According to HSE06 on r²SCAN geometries, an O atom (bonded to 1 In, 2 Ga and 1 Zn at 1.91 to 2.34 Å) in a-InGaZnO4 (cooling rate 270 K/ps) (quenched sample no. 4, free of defects) (remark: such values missed their lab check; a learned potential made the glass) has a C_Q(¹⁷O) of 2.46 MHz.